First-principles data

SnNb2AsO7F [Pc] | r2SCAN+rVV10 | E_form: -2.4 eV per atom